r²SCAN predicts that Zn substituting for Li in LiMnO2 (Fddd) (1 in 8) has a substitution energy E_sub of 2.4 eV.

LDA predicts that the (010) face of CaZnAs (C2/m) (film thickness 6.3 Å) has a CBM depth below vacuum of 3.6 eV.

HSE predicts that the point defect Cr_Au in L12 Au3Cu (1 of 24 replaced) has an electronic density of states near the Fermi level (within about 0.4 eV) of 0.235 states/eV per atom, a spin polarization near E_F of -3.52 %, a net spin magnetization integrated over the cell of 4.217 Bohr magnetons and a highest spin moment of any atom of 4.043 Bohr magnetons.

r²SCAN+SOC gives a neutral In-on-As antisite (site 4 of 4) in In7PAs4Sb2 (R3m) (42-atom cell, from the pure elements) (remark: doubtful: it includes the strain energy of another functional's geometry) a ΔE_f of 2.3 eV.